DFT results

OsSbSe (space group P2$_1$3, #198) by DFT (PBE) → magnetic moment per atom 0.00 μ_B/atom
BBiO$_3$ (space group R3m, #160) by r2SCAN+D4 → formation energy -1.98 eV/atom
FNS (space group P1, #1) by r2SCAN+D4 → calculated direct gap E$_g$^dir 2.46 eV
Cu$_2$S$_4$Sn (space group R$\bar{3}$m, #166) by DFT (PBE) → calculated electronic band gap 0.00 eV
Ag$_3$Se$_8$Sn$_2$Y$_3$ (space group R$\bar{3}$m, #166) by r2SCAN+rVV10 → magnetic moment per atom 0.00 μ_B/atom
CrGeRu$_2$ (space group Fm$\bar{3}$m, #225) by DFT (PBE) → magnetic moment per atom 0.00 μ_B/atom
CsOS$_2$V$_2$ (space group P4/mmm, #123) by DFT (r2SCAN) → magnetic moment per atom 0.00 μ_B/atom
BiO$_4$Y (space group P2/c, #13) by hybrid DFT (HSE06) → calculated electronic band gap 2.16 eV
Ca$_2$HgO$_3$ (space group R$\bar{3}$m, #166) by DFT (r2SCAN) → D$_{calc}$ 5.74 g/cc, E$_{hull}$ (compound itself excluded from the hull) 11 meV per atom, atomization energy per atom 4.53 eV/atom
AuBr$_6$CuK$_2$ (space group P2$_1$/c, #14) by r2SCAN+rVV10 → cell volume per atom 29.2 Å3/atom
FeNi$_5$ (space group R32, #155) by DFT (r2SCAN) → magnetic moment per atom 1.06 μ_B/atom
KLaTe$_4$Th (space group I2$_1$2$_1$2$_1$, #24) by hybrid DFT (HSE06) → calculated electronic band gap 1.65 eV
I$_6$LaP (space group R3, #146), no spin by r2SCAN+rVV10 → cell volume per atom 40.8 Å3/atom
SnSr$_2$ (space group Fm$\bar{3}$m, #225) by DFT (r2SCAN) → calculated electronic band gap 0.71 eV
phenakite-type Be$_2$GeO$_4$ by DFT (r2SCAN) → magnetic moment per atom 0.00 μ_B/atom
AgNbRb$_2$S$_4$ (space group Fddd, #70) by DFT (r2SCAN) → modulus of rigidity (G) 5 GPa, E 14 GPa
NaLaAu2Ge2 (space group P-3m1) by PBE, from the elastic constants → v$_L$ (polycrystal) 3.46 km s⁻¹, polycrystalline shear wave velocity v$_s$ 1.93 km s⁻¹, Debye characteristic temperature from elastic data 226 K
AgLi$_5$O$_3$ (space group R$\bar{3}$m, #166) by DFT (PBE) → cell volume per atom 10.1 Å3/atom
KMn$_2$O$_4$ (space group P$\bar{1}$, #2) by r2SCAN+U → D$_{calc}$ 3.74 g/cc
MnO$_4$Tc (space group I4$_1$md, #109) by r2SCAN+U → magnetic moment per atom 0.33 μ_B/atom
LuO$_6$Y$_3$ (space group R$\bar{3}$, #148) by TASK → calculated direct–fundamental bandgap difference (TASK) 0.00 eV
BiNaSn$_2$Sr$_5$ (space group Imm2, #44) by DFT (PBE) → cell volume per atom 42.4 Å3/atom
F$_5$MnNi (space group Immm, #71) by r2SCAN+U → D$_{calc}$ 3.85 g/cc
SiTe (space group R3m) by DFT (PBE) → formation energy 0.20 eV/atom